Simulation summary

gaseous CoCp(CO)(OH2)⁻ (doublet, in loosely held pieces, anion of: aqua(carbonyl)(cyclopentadienyl)cobalt) was studied in ωB97X-D3(BJ), where its minimum internuclear distance r_min(Co–C) equals 1.686 Å.

Within ωB97X-D3(BJ), gaseous CoCp(py) (name: (cyclopentadienyl)(pyridine)cobalt) is found to have a minimum Co–C distance between central atom and ligand of 2.118 Å, a maximum centre-to-ligand Co–C distance of 2.198 Å, a Co–N distance of 1.988 Å and a cyclopentadienyl–cobalt–nitrogen angle of 148 degrees.